- K interstitial in hydrogenated amorphous silicon nitride (a-SiN:H, 20 at.% H), electron chemical potential at midgap: DFT (r2SCAN) (remark: not checked against measurements; the glass is a bond-switching model; the guest binds to a flaw of the glass in some cells) most stable charge state 1 e
- InP [F-43m], Si_In at the P core of the 90° Shockley partial dislocation, Burgers vector 1/6⟨112⟩, line along ⟨110⟩, glide plane (111), core structure: glide set, with the double-period reconstruction, one defect per 16.7 Å of line: HSE06 on r2SCAN geometries (remark: not checked against measurements) equilibrium charge state q at the dislocation core for EF = E_VBM + Eg/2 1 e, lowest-formation-energy charge state in the bulk crystal, EF at midgap 1 e
- additional lanthanum atom in the amorphous Ga2O3 matrix, electron chemical potential at midgap: PBEsol on r2SCAN geometries (remark: not checked against measurements; a learned potential made the glass) most stable charge state 3 e
- extra potassium atom in amorphous hydrogenated silicon carbide (a-SiC:H) with H content of 42%, electron chemical potential at midgap: r2SCAN+rVV10 on r2SCAN geometries (remark: not checked against measurements; the glass is a bond-switching model) most stable charge state 1 e